DFT results

[r2SCAN+rVV10 and r2SCAN] ZnIn2TeSe3 (P1) (remark: signs depend on the cell's orientation): e31 coefficient = 0.03 C/m2, e32 coefficient = -0.04 C/m2, e33 coefficient = -0.01 C/m2, e34 coefficient = 0.03 C/m2, e35 coefficient = 0.03 C/m2, e36 coefficient = -0.21 C/m2
[r2SCAN] MgCd₇Te₈ (No. 216): powder SHG coefficient = 46.3 pm/V, maximum SHG coefficient d for parallel pump and harmonic polarizations = 63.3 pm/V, refraction index = 2.66, Miller's rule coefficient Δ = 0.206 pm/V
[r2SCAN] Ba3Mo2O6N2 (R-3m) (remark: has imaginary modes): phonon ω_min (imaginary modes negative) = -32 cm^-1, phonon cutoff frequency = 1051 cm^-1, frequency of the uppermost LO branch as q → 0 = 1051 cm^-1
[r2SCAN] MgZnPdF₆ (No. 163): rms displacement of F along c at 298 K = 0.109 Å, r.m.s. amplitude of thermal vibration of F transverse to the c-axis at T = 298 K = 0.099 Å